Within DFT-r2SCAN, Cr2Nb3O12 (space group P2_12_12, no. 18) is found to have a density ρ of 3.58 g/cm^3, an energy relative to competing phases of 224 meV/atom and a cohesive energy of the solid of 5.89 eV per atom.

Within DFT-r2SCAN, Pr2Co2I (space group P63/mmc) is found to have a density ρ of 6.81 g/cm^3, an energy relative to competing phases of -74 meV/atom and a D(E_F) of 0.52 per eV per atom.

Within DFT-r2SCAN, LiRhPb2 (space group Cmcm, no. 63) is found to have a density ρ of 10.01 g/cm^3, a cohesive energy of the solid of 3.35 eV per atom and a D(E_F) of 0.53 per eV per atom.

Ge2Te3 (space group C2/m) was studied in r2SCAN+D4, where its density ρ equals 4.84 g/cm^3 and its energy relative to competing phases equals 41 meV/atom.

Within DFT-r2SCAN, C15 LaPt2 is found to have a density ρ of 14.68 g/cm^3, an energy relative to competing phases of 10 meV/atom, a cohesive energy of the solid of 6.25 eV per atom and a D(E_F) of 0.30 per eV per atom.

BeGeN2 (space group Pna2_1, no. 33) was studied in r2SCAN+rVV10, where its density ρ equals 4.95 g/cm^3, its energy relative to competing phases equals -177 meV/atom and its cohesive energy of the solid equals 5.19 eV per atom.

Within DFT-r2SCAN, Sc6Co16Si7 (space group Fm-3m, no. 225) is found to have a density ρ of 6.38 g/cm^3, an energy relative to competing phases of -11 meV/atom, a cohesive energy of the solid of 5.11 eV per atom and a D(E_F) of 0.67 per eV per atom.

Within r2SCAN+D4, HfSe3 (space group P21/m) is found to have a density ρ of 7.21 g/cm^3 and an energy relative to competing phases of -7 meV/atom.

B2 YAu (space group Pm-3m, no. 221) was studied in DFT-r2SCAN, where its density ρ equals 10.30 g/cm^3, its energy relative to competing phases equals 41 meV/atom, its cohesive energy of the solid equals 4.69 eV per atom and its D(E_F) equals 0.51 per eV per atom.

TmPtCuSi2 (space group P4/nmm, no. 129) was studied in DFT-r2SCAN, where its density ρ equals 9.94 g/cm^3, its energy relative to competing phases equals 7 meV/atom and its D(E_F) equals 0.31 per eV per atom.

Within r2SCAN+rVV10, K2Sn2Se5 (space group C2/c, no. 15) is found to have a density ρ of 4.41 g/cm^3, an energy relative to competing phases of -7 meV/atom and a cohesive energy of the solid of 3.32 eV per atom.

Within DFT-r2SCAN, Fe14AlSi (space group P4/mmm) is found to have a density ρ of 7.41 g/cm^3, an energy relative to competing phases of 11 meV/atom, a cohesive energy of the solid of 4.70 eV per atom and a D(E_F) of 0.53 per eV per atom.

Within DFT-r2SCAN, Y2AuS (space group Cmcm, no. 63) is found to have a density ρ of 7.41 g/cm^3, an energy relative to competing phases of 5 meV/atom, a cohesive energy of the solid of 5.26 eV per atom and a D(E_F) of 0.47 per eV per atom.

Y2Ti3O8Cl2 (space group Pbcn, no. 60) was studied in DFT-r2SCAN, where its density ρ equals 4.19 g/cm^3, its energy relative to competing phases equals 15 meV/atom and its cohesive energy of the solid equals 6.55 eV per atom.

PbAl2Ge2O8 (space group P2_1/c, no. 14) was studied in r2SCAN+rVV10, where its density ρ equals 4.86 g/cm^3, its energy relative to competing phases equals 40 meV/atom and its cohesive energy of the solid equals 5.54 eV per atom.

Within DFT-r2SCAN, Na3SiO3(NH2) (space group P-1) is found to have a density ρ of 2.50 g/cm^3, an energy relative to competing phases of 5 meV/atom and a cohesive energy of the solid of 4.30 eV per atom.